r²SCAN predicts that O in an interstitial position (Oᵢ) in InAl₃P₄ (space group P4̄3m, cubic) (ordered phase of the alloy) has a distance from the O atom to its nearest neighbour, P (charge 0) of 1.61 Å and a distance from the O atom to its nearest neighbour, Al (charge -2) of 1.88 Å.